Computed values

Crystal, Case, Method, Remark, Thermochemical threshold at 0 K [eV]
gas-phase dissociative ionization e⁻ + GeMe3(NEt2) → GeMe3⁺ + NEt2 + 2 e⁻, -, B2GP-PLYP-D3(BJ)//ωB97X-D3(BJ), not checked against measurements, 9.50
gas-phase dissociative electron attachment e⁻ + Se(NH2)(NEtMe) → Se(NH2)⁻ + NEtMe, -, ωB97M-V//ωB97X-D3(BJ), not checked against measurements, 0.57
gas-phase ion-pair formation e⁻ + Si(CH2tBu)(OMe)3 → Si(OMe)3⁻ + CH2tBu⁺ (rearranged) + e⁻, -, PBE0-D3(BJ)//ωB97X-D3(BJ), not checked against measurements, 8.96
the gas-phase dissociative ionization e⁻ + AlMe(hfac) → AlMe + hfac⁺ (rearranged) + 2 e⁻, hfac: hexafluoroacetylacetonato, ωB97M-V//ωB97X-D3(BJ), not checked against measurements, 15.20
TaCl₅⁻ formation from gaseous TaCl₅(C₂H₄) by electron-induced dipolar dissociation with loss of C₂H₄⁺, -, PBE0-D3(BJ)//ωB97X-D3(BJ), not checked against measurements, 8.02
the gas-phase ion-pair formation e⁻ + Zn(NEtMe)2 → Zn(NEtMe)⁻ + NEtMe⁺ (rearranged) + e⁻, -, B2GP-PLYP-D3(BJ)//ωB97X-D3(BJ), not checked against measurements, 6.93
the gas-phase dissociative electron attachment e⁻ + HfCpF3 → HfCpF2⁻ + F, -, r²SCAN-D4//ωB97X-D3(BJ), not checked against measurements, 6.32
electron-attachment-induced fragmentation of vapor-phase TiH₂Cl₂ into TiHCl₂⁻ and neutral H, -, r²SCAN-D4//ωB97X-D3(BJ), not checked against measurements, 0.66